Calculated properties

When Nb_6 on α-cristobalite SiO2(101) with 4.9 F/nm² (adsorbed without reacting with the surface) is calculated with HSE06+D3(BJ)//r²SCAN+rVV10 (remark: the same calculation in r2SCAN+rVV10 missed its lab check; may include a change of the surface itself; rests on an intact structure that is metastable against reacting with the surface), the heaped or upright minus flat-lying energy difference is -3.19 eV. We ran harmonic transition-state theory on rev-vdW-DF2 on SiClI* → SiCl* + I* on the Ni/Si-terminated NiSi(010) surface (lattice parameters b < a < c) (remark: this method missed its lab check on barriers) and found that its log10 of the rate constant of the forward reaction in s⁻¹ at 200 °C is 10.7, its log10 of the rate constant of the forward reaction in s⁻¹ at 300 °C is 11.1, its log10 of the rate constant of the forward reaction in s⁻¹ at 400 °C is 11.3 and its common logarithm of the rate constant of the back reaction in s⁻¹ per site, at 300 °C and unit coverages is 7.6.